GGA-PBEsol gives a freestanding 3.05-nm-thick (110)-oriented thin film of platinum (Pt) (Fm-3m) (22 atomic layers) (remark: not checked against measurements) an excess energy with respect to bulk at 0 K of 0.141 eV atom⁻¹ and an excess energy per unit nominal surface area at 0 K of 2.29 J/m^2. a collision-limit estimate on PBE0-D3(BJ) predicts that the gas-phase reaction P(SH)3 → P(SH)2 + SH (remark: not checked against measurements) has an upper-limit estimate of log10(k∞ / s⁻¹) at T = 200 °C of -9.7, an upper-limit estimate of log10(k∞ / s⁻¹) at T = 300 °C of -4.9 and an upper-limit estimate of log10(k∞ / s⁻¹) at T = 400 °C of -1.5. transition-state theory on rev-vdW-DF2//r²SCAN+rVV10 gives bis(dimethylamino)dimethylsilane adsorbed on clean W(110) (1.13 nm² cell) (remark: this method missed its lab check on desorption) an Arrhenius activation energy of molecular desorption at 250 °C of 1.53 eV, a log10 of the rate constant for non-dissociative desorption in s⁻¹ at 150 °C of 2.7, a log10 of the rate constant for non-dissociative desorption in s⁻¹ at 250 °C of 6.2, a log10 of the rate constant for non-dissociative desorption in s⁻¹ at 350 °C of 8.5 and a log10 of the rate constant for non-dissociative desorption in s⁻¹ at 450 °C of 10.2. RPBE ΔSCF on r²SCAN+rVV10 geometries predicts that a C atom (in CH3; bonded to 3 H, and to Al and 2 Ru of the surface) of reacted GaMe3 (split into CH3Ga (on Ru), CH3 (on Ru) and CH3 (on Al and Ru)) on clean RuAl(110) (coverage 1.00 per nm²) (remark: not checked against measurements; other products may be lower) has a shift in carbon 1s binding energy from that of carbon bonded to 3 H and Ga in trimethylgallium vapour, on adding the work function of the surface without the adsorbate of -0.76 eV.